Computed values

monoclinic MnNaSi2O6 (space group C2/c), (110) slab, 12.6 Å film
functional: r2SCAN
avg. NN distance rNN: 1.715 Å
film thickness (nucleus to nucleus): 12.16 Å
minimum interatomic distance: 1.604 Å

SrMg2Rh2 (space group I4/mmm)
functional: mTASK
density of states within about 0.4 eV of the Fermi energy: 0.393 states/eV per atom

CdHg6ZnS8 (space group P-42m), neutral S vacancy (next to 3 Hg and 1 Zn), 32-atom cell, from the pure elements
functional: r²SCAN+SOC
remark: doubtful: it includes the strain energy of another functional's geometry
formation enthalpy: 1.76 eV

cubic Cu3N, vanadium-on-copper substitution, 1 in 24
functional: BEEF-vdW
remark: doubtful
substitution energy: 0.38 eV

monoclinic Ni4Ti3Ge2Si2 (space group C2/m), Au(Ni), 1 in 12
functional: HSE06
theoretical electronic gap between occupied and empty levels: 0.000 eV

monoclinic AgRhP2O8 (space group C2/m)
functional: PBEsol
remark: doubtful
V/N: 12.0 Å^3/atom

FePd2Ni5 (space group Pbam)
functional: HISS
max. atomic spin moment ms: 3.529 μB

monoclinic ZrKSe2F (space group P21/m)
functional: LDA
remark: doubtful
electron effective mass m*: 0.69 m_0

monoclinic SrCsN9 (space group C2/c), neutral V(Sr), 44-atom cell, from the pure elements
functional: PBEsol
formation enthalpy: 8.52 eV

orthorhombic Tl3RbI4 (space group Cmmm), neutral H(i), 32-atom cell
functional: PBEsol
remark: doubtful
max. atomic spin moment ms: 0.454 μB

rhombohedral AlPdSr2 (space group R3m), (11-20) slab, 8.7 Å film
functional: PBEsol
remark: doubtful
density of states within about 0.2 eV of the Fermi energy: 0.888 states/eV per atom

rhombohedral ordered In0.5Al0.5P0.5Sb0.5 (space group R3m), (11-20) slab, 10.5 Å film
functional: LDA
electron affinity: 4.35 eV